DFT results

| formula | space group | method | formation energy referenced to the Pm-3m phases of VRu and VCo [meV per atom] | Poisson's ratio (Hill) | v_L (polycrystal) [km/s] | polycrystalline transverse sound velocity [km/s] | θ_D^el [K] |
|---|---|---|---|---|---|---|---|
| V4CoRu3 | Im-3m | DFT-PBEsol | -1.230 | 0.351 | 6.383 | 3.061 | 437.8 |